DFT results

When a surface Si atom (bonded to 4 O, and to N of the adsorbate; 1.4 Å below the adsorbate-free surface's top heavy atom) beside intact adsorbed SiMe3(NHSiMe3) on dehydrated amorphous SiO₂ with strained, exposed Si sites and 1.4 free OH/nm² (surface coverage 0.69 nm⁻²) is calculated with r²SCAN+rVV10 (remark: one small patch, and a learned potential made the glass; the surface is metastable, as it has a lower form), the shortest bond length Si-O is 1.68 Å, the longest bond length Si-O is 1.77 Å and the bond length Si-N (to the adsorbate) is 1.91 Å.